Calculated properties

tetragonal LaIrGe3 [I4mm]; SevenNet-0 (machine-learned potential); lowest optical phonon frequency at Γ (imaginary shown as negative) 55.88 cm-1
orthorhombic SnSiO4 [Cmmm]; r2SCAN (remark: without LO-TO splitting); maximum zone-center phonon frequency (no LO-TO splitting) 859 cm-1
LaVO4 [I41/a]; LDA; theoretical minimum direct band gap 3.127 eV
orthorhombic ZnSiSb2 [Pna21]; r2SCAN; reciprocal of the direction-averaged inverse hole effective mass 0.146 m_e
Ga2PSb [R3m]; HISS+SOC; theoretical minimum direct band gap 0.368 eV
orthorhombic TaRuO4 [Cmmm]; revTPSS (remark: doubtful: it includes the strain energy of another functional's geometry); formation energy -1.8 eV per atom
monoclinic Cs2BaCd2Se4 [C2/m], +2.4% [100] uniaxial strain; r2SCAN; maximum first-shell bond length around barium 3.896 Å; mean ε_trans -0.385 %
tetragonal ScRhPt2 [P4/mmm]; optB88-vdW; mean atomic volume 16 Å^3/atom
tetragonal SrCa2LaNi [P4/mmm]; HSE06; DOS near EF (about ±0.4 eV) 0.711 states/eV per atom
hexagonal Mg5Li [P-62m], at the lattice parameters of Mg5Zn; r2SCAN; e-ph resistivity at room temperature (I ∥ ab) 5.803 μΩ-cm; phonon-limited electrical resistivity ρc at room temperature 4.853 μΩ-cm; electron-phonon mass enhancement parameter λ 0.202; electron mean free path at room temperature 26.32 nm
tetragonal GaAlP2 [P-4m2], +3% [100] uniaxial strain; PBEsol (remark: without LO-TO splitting); maximum zone-center phonon frequency (no LO-TO splitting) 433 cm-1
Mg2SiO4 [P-3m1], +3% biaxial strain in the (0001) plane; LDA (VWN); theoretical electronic band gap 4.4 eV [measured: unstrained Mg2SiO4 (forsterite, olivine, Pnma): band gap 8.8 eV (approximate)]
rhombohedral PtN2O2 [R-3m]; r2SCAN+D3(BJ); mean atomic volume 13 Å^3/atom
MoPt2-type VNi2; PBEsol; room-temperature resistivity 14 μΩ-cm
orthorhombic BaSrIr4Ge4 [Cmmm]; HISS; DOS near EF (about ±0.2 eV) 0.191 states/eV per atom
CuHg3Al8 [Pm-3m]; HSE06 (remark: doubtful); DOS near EF (about ±0.4 eV) 0.216 states/eV per atom; E_mix (ref. HgAl2 and CuAl2, both Fm-3m) -6.142 meV per atom